Sn on the Si site at the (131) twin boundary in C54 TiSi₂, substituting on the most open Si site, one solute atom per 0.73 nm², with a the shortest axis and c the longest | DFT (r2SCAN) (remark: not checked against measurements) | E_seg vs. substitutional solute in bulk TiSi₂ (E_seg < 0: segregation favored): -0.07 eV